First-principles data

We ran transition-state theory on optB88-vdW//r2SCAN+rVV10 on the reaction RuCp2 → C10H9Ru* + H* (by C-H scission, with the H going to the surface's N; RuCp2 = bis(cyclopentadienyl)ruthenium) at a full inhibitor layer of bis(dimethylamino)dimethylsilane (bound by SiMe2(NMe2)2 → SiC4H12N* + C2H6N*; 1.1 per nm²) on clean TiN(100) surface (1.78 nm² cell, gas at 10 Pa) (remark: not checked against measurements; its electronic state is in doubt; the product can fall back, so it assumes a further step that takes 1 s; with estimated vibrations) and found that its log10 of the net rate per site in s⁻¹, ignoring competing reactions (150 °C) is -18.2, its log10 of the net rate per site in s⁻¹, ignoring competing reactions (250 °C) is -17.1 and its log10 of the net rate per site in s⁻¹, ignoring competing reactions (350 °C) is -16.3.